According to transition-state theory on ωB97M-V//r2SCAN+rVV10, aniline adsorbed on Cl-covered α-cristobalite SiO2(101) (Cl coverage 4.9 nm⁻²) (A = 1.63 nm² per cell) (remark: not checked against measurements) has a log10 of the rate coefficient for molecular desorption in s⁻¹ at 150 °C of 12.0 and a log10 of the rate coefficient for molecular desorption in s⁻¹ at 250 °C of 12.8.
At the transition-state theory on HSE06-D3(BJ)//r2SCAN+rVV10 level, MoO2Cl2 adsorbed on a full inhibitor layer of trimethoxy(propyl)silane (bound by Si(nPr)(OMe)3 + H* → SiC5H13O2* + CH4O; 2.3 per nm²) on hydroxylated monoclinic ZrO2(-111), with 4.5 bridging OH per nm² (1.33 nm² cell) (remark: not checked against measurements; with estimated vibrations) shows a log10 of the rate coefficient for molecular desorption in s⁻¹ at 250 °C of 13.0.